## amorphous Zr0.9Si0.1O1.71N0.19 on monolayer WS2
dielectric-dependent PBE0 results
remark: a learned potential made the glass; this method failed its lab check
calculated E_g of the dielectric: 5.148 eV